Computed values

Within r2SCAN+rVV10, one CH4 molecule in phosphosilicate glass with one P to eight Si (modelled as Si32P4O74) (at one cell's lowest site, centred 3.19 Å from the nearest atom of the undisturbed glass, closest contact H to O 2.63 Å, at rest) (remark: the glass is a bond-switching model) is found to have a harmonic wavenumber of the guest with the glass held still (13th highest mode) of 80 cm-1. neodymium-doped ZrO2, monoclinic P21/c polymorph, 12.5% cation-site substitution, 3.12% of O sites vacant as compensation (fully relaxed, single Zr28Nd4O62 SQS) was studied in r2SCAN+rVV10, where its mean Born effective charge of Nd equals 4.14 e, its mean Born effective charge of Zr equals 5.24 e and its mean Born effective charge of O equals -2.64 e. Within r2SCAN+rVV10, one nickel atom on free-standing graphene with a six-atom hole (one ring) whose 6 rim atoms are replaced by nitrogen (adatom at its adsorption site, supercell with 66 sheet atoms) is found to have a work function (on the atom's side) of 4.07 eV. one Re atom on a perfect, vacancy-free 1H-MoTe2 ML sheet (freestanding) was studied in HSE06+rVV10 on r2SCAN+rVV10 geometries (remark: the same calculation in r2SCAN+rVV10 missed its lab check; a second code binds it more weakly), where its binding energy (at its deepest site, against the free atom, positive if bound) equals 5.43 eV and its energy relative to the free atom (at the transition state for passing through) equals -1.22 eV. Within rev-vdW-DF2, TiBr adsorbed on Si-terminated C54 TiSi2(111) with 8.8 × 10¹⁴ atoms/cm² of predeposited Si (surface cell area 1.36 nm²) (remark: this method missed its lab check on clean surfaces) is found to have a formation energy (against Ti(s), HBr(g) and H2(g)) of -2.55 eV and a change in adsorption energy from the clean surface (positive if weaker) of -0.10 eV. Within DD-RSH-CAM, Nb replacing Si (NbSi) in beta-Si3N4 (remark: less sure for a partly filled d or f shell; this method missed its lab check) is found to have a transition level above valence band (+1/0) of 3.09 eV, a transition level below conduction band (+1/0) of 3.79 eV, a transition level above valence band (0/-1) of 4.51 eV, a transition level below conduction band (0/-1) of 2.37 eV, a transition level above valence band (-1/-2) of 5.96 eV and a transition level below conduction band (-1/-2) of 0.92 eV. an isolated W adatom on W(110) with 0.25 ML of In substituted into the surface layer was studied in GGA-PBEsol (remark: not checked against measurements; the adatom is metastable, as it's lower once it enters or rearranges the surface; the added element's arrangement is assumed), where its hopping diffusion barrier in the easiest direction equals 2.661 eV and its barrier for exchange with a surface atom equals 2.575 eV. The etch step (*Si)2(*SiCl)Si• + BCl3(g) → (*Si)2(*SiCl)SiCl + BCl2(g) (the dangling bond taking Cl from BCl3) on Si(100)-(2×1), with one Cl on each dimer atom (1.18 nm² cell) was studied in r2SCAN+rVV10 (remark: not checked against measurements), where its adsorption energy before reaction (negative if bound) equals -0.30 eV, its reaction energy (from the separated reactants to the separated products) equals 0.85 eV, its reaction energy (from the separated reactants to the adsorbed products, before desorption) equals 0.62 eV and its desorption energy of the gaseous product equals 0.23 eV. An In atom (bonded to 4 O at 2.02 to 2.13 Å) in amorphous In-Ga oxide (In:Ga = 1:2) (defect-free, quenched sample 1) was studied in LAK on r2SCAN geometries (remark: such values missed their lab check, which had only other elements; a learned potential made the glass; the sign means little, as η is near 1), where its quadrupole coupling C_Q of ¹¹⁵In equals 258 MHz. Within ωB97M-V//ωB97X-D3(BJ), the gas-phase dissociation SnMeBr2⁻ → SnMeBr⁻ + Br (remark: not checked against measurements) is found to have a dissociation energy at 0 K of 3.85 eV. the Ge–Cl bond-breaking reaction of Ge(OH)3-Cl with water in the aqueous phase (neat H₂O, associative path, 3 added explicit H₂O) was studied in LC-ωPBE-D3(BJ)/SMD//B3LYP-D4 (remark: this method missed its lab check; the change with temperature is unreliable), where its log10 of the Eyring rate per bond in s⁻¹ (80 °C, in pure water) equals 6.5 and its log10 of the Eyring rate per bond in s⁻¹ (160 °C, in pure water) equals 5.9. A freestanding [100]-oriented nanowire, 0.61 nm in diameter, of NiSi2 (space group Fm-3m, cubic) (modeled as a periodic Ni4Si8 cell of 12 atoms) was studied in r²SCAN (remark: partly reconstructed from the ideal cut; magnetic here, unlike the bulk, perhaps spuriously; another spin state competes), where its density of states at the Fermi level equals 0.339 states/(eV atom). A N-on-O antisite defect (NO) in sinoite (Si2N2O) (charge 0, spin 1/2, about Cs symmetry, nucleus: Si with 1 O at 1.62 Å and 3 N at 1.72 Å, 4.17 Å from the atom with the most spin, mean of 2 alike) was studied in r2SCAN on HSE06 geometries, where its net spin on the atom (in its Voronoi cell) equals 0.003 electrons. Within GGA-PBEsol, H at an interstitial site (H_{i}) in Ge (q = +1) is found to have a distance from H to Ge (the 2 nearest Ge) of 1.67 Å and a distance from H to Ge (the 3rd to 8th nearest Ge) of 3.20 Å. O2 adsorbed on the clean m-ZrO2(-111) surface (intact molecule, surface coverage 0.75 nm^-2) was studied in r2SCAN+rVV10, where its shortest bond from adsorbate O to surface Zr equals 2.63 Å and its largest change in O-O bond length on adsorption equals 0.001 Å. the gas-phase reaction (CH3)2NNH2 → N(CH3)2 + NH2 was studied in ωB97M-V//PBE0-D3(BJ) (remark: not checked against measurements), where its reaction enthalpy at 298 K equals 259.3 kJ/mol. 2H-WSe2 (P63/mmc) with As on 2.08% of the Se sites (6.7×10²⁰ cm⁻³) (bulk layered crystal, periodic array of neutral dopants, at the undoped r2SCAN+rVV10 lattice, no spin-orbit coupling) was studied in HSE06 on r2SCAN+rVV10 geometries (remark: this method missed its lab check; the sampled k-points may miss some valleys), where its optical effective mass of the holes equals 0.782 m_e and its unscreened plasma energy equals 1.09 eV. the gas-phase dissociative electron attachment e⁻ + InCl(NEt2) → In(NEt2)⁻ + Cl was studied in ωB97M-V//ωB97X-D3(BJ) (remark: not checked against measurements), where its thermochemical threshold energy at 0 K equals 2.41 eV. Within HSE, C_O in orthorhombic Hf0.5Zr0.5O2 between TiN(111) electrodes with 5.6 extra O per nm² (1.4 Å from the terminating plane of the electrode at interface 1, local bonding 2 Hf + 3 Ti, density per area 6.3×10¹³ cm⁻²) (remark: one site in one model; run without spin) is found to have a number of Bader electrons that the electrode gains from the defect of -0.68 and a Bader charge of the C atom of -2.05 e. Within PBE0-D3(BJ)/SMD//B3LYP-D4, the aqueous reaction Si(CH3)(OSiH3)3 + H2O2 → Si(CH3)(OOH)(OSiH3)2 + SiH3(OH) (undissociated molecules at 1 mol/L in pure water, no explicit solvent) (remark: checked against only a few measurements) is found to have a Gibbs energy of reaction at 25 °C of 31.3 kJ/mol. germanium (space group Fd-3m) substitutionally doped with arsenic to 3.4×10²⁰ atoms/cm³ (0.781 atomic percent) (periodically doped with neutral impurities, r2SCAN cell parameters from before doping, excluding SOC, CB edge read at the L point) was studied in TASK on r2SCAN geometries (remark: the same calculation in HSE06 missed its lab check; the Fermi level is uncertain; the sampled k-points may miss some valleys), where its Fermi level above the valence band edge equals 1.036 eV and its rise of the absorption edge equals 0.350 eV. Within DD-r2SCAN, B replacing C next to B replacing Si (BC–BSi) in 3C-SiC (ground-state structure at each charge state q) (remark: not checked against measurements) is found to have a transition level above valence band (0/-1) of 1.59 eV, a pressure coefficient of the transition level's height above the valence band (0/-1) of -6 meV/GPa and a pressure coefficient of the transition level's depth below the conduction band (0/-1) of 5 meV/GPa. regular Hf-O bond near the a-HfO2/a-SiO2 interface (2.1 Å into the amorphous HfO2 from interface 1, total charge 0, reaction: Hf-O + H2 → Hf-H + H-O) was studied in r2SCAN+rVV10 (remark: one path at one site in one model; not checked against measurements), where its forward barrier equals 1.92 eV, its reverse barrier equals 0.27 eV and its reaction energy (final less initial state) equals 1.65 eV. Within GGA-PBEsol, Ru replacing B (RuB) in cubic BAs (q = +1) (remark: from a small supercell, whose images affect the defect strongly) is found to have an on-site force constant of Ru (in any direction) of 23.1 eV/Å². Within r²SCAN, O at the Σ5 (001) twist grain boundary in fcc Rh (one solute atom per 0.72 nm²) (remark: only its sign was checked against measurements) is found to have a Rice-Wang change in the work of separation per solute atom (negative if embrittling) (solute at its most stable site on either fracture surface) of -2.20 eV and a change in the work of separation per area (solute at its most stable site on either fracture surface) of -0.49 J/m². Ag in place of one Ni atom 2.1 Å below the Al/Ni-terminated NiAl(110) surface was studied in r2SCAN+rVV10 on rescaled rev-vdW-DF2 geometries (remark: the same calculation in rev-vdW-DF2 missed its lab check on pure metals), where its substitution energy (Ag taken from solid Ag, Ni returned to ferromagnetic solid Ni) equals 1.67 eV and its segregation energy (from the like site 4.2 Å deep, negative if this site is favored) equals -0.19 eV. Within rev-vdW-DF2, an antiparallel bilayer of boron phosphide on MoS2 in AbA Ba stacking (site order bottom to top, uppercase = anion, coherently strained layers) (remark: not checked against measurements) is found to have a calculated band gap of 0.92 eV. Within rev-vdW-DF2, CHCCC(a) → CHC(a) + C2(a) on the molybdenum (321) surface (remark: not checked against measurements) is found to have a reaction energy (each species adsorbed separately) of -0.75 eV. the cleavage of the Al-O bond in Al(OH)2(H2O)-OSi(OH)3 (a model cluster for Al silicate) by aqueous H3PO4 (with 3 extra explicit water molecules and 1 M etchant, route where the new group first attaches to the metal) was studied in ωB97M-V/C-PCM//B3LYP-D4 (remark: this method missed its lab check; the change with temperature is unreliable; the metal has fewer neighbors than in many solids, so may react far more easily than its film; the metal may hold too few waters; ωB97M-V's barriers on metals are below measured ones; forms with a further bridge, which can be much lower, were left out), where its log10 of the Eyring rate per bond in s⁻¹ (80 °C, 1 mol/L of etchant) equals 5.4 and its log10 of the Eyring rate per bond in s⁻¹ (160 °C, 1 mol/L of etchant) equals 6.7. aqueous Ge-O scission with F⁻ as the etching species (GeCl2(OH)-OGeH3 cluster for GeO2) (with 3 extra explicit water molecules and 1 M etchant, via an associative route) was studied in r2SCAN-D4/SMD//B3LYP-D4 (remark: this method missed its lab check; the change with temperature is unreliable), where its log10 of the Eyring rate per bond in s⁻¹ (80 °C, 1 mol/L of etchant) equals 7.7. The reaction ZnEt2 → ZnEt* + Et* (ZnEt2 = diethylzinc) on bare TiN(100) surface (1.16 nm² supercell) was studied in rev-vdW-DF2//r2SCAN+rVV10 (remark: not checked against measurements), where its reaction energy (from the separated reactants to the adsorbed products) equals -0.25 eV. the gas-phase reaction Mg(iPrCp)2 → Mg(iPrCp) + iPrCp was studied in ωB97M(2)//PBE0-D3(BJ) (remark: not checked against measurements), where its bond dissociation enthalpy at 298 K equals 330.8 kJ/mol.